Simulation summary

LaBrI₂, Se-for-Br substitution in a sheet, 1 out of 8 by HISS => calculated energy gap between occupied and unoccupied states 2.129 eV, net spin magnetisation per cell 1 Bohr magnetons, largest on-site spin moment 0.710 Bohr magnetons
Ti₆Hf₂C₅ (Cm, monoclinic) by optB88-vdW => near-Fermi-level density of states (DOS, window half-width ≈ 0.4 eV) 0.513 states/eV per atom
MgZn4O5 (Immm), Cd substituting for Zn (site 1 of 2), 1 in 20 by r2SCAN => length of lattice vector a 3.026 angstrom, unit-cell edge length b 4.277 angstrom, c 15.12 angstrom, average nearest-neighbor distance at the 6-coordinate dopant site 2.250 angstrom, change in average atomic volume 1.500 %
W₅Ta (C2/m, monoclinic), (110) slab, 12.0 Å slab by r2SCAN+SOC => near-Fermi-level density of states (DOS, window half-width ≈ 0.2 eV) 0.568 states/eV per atom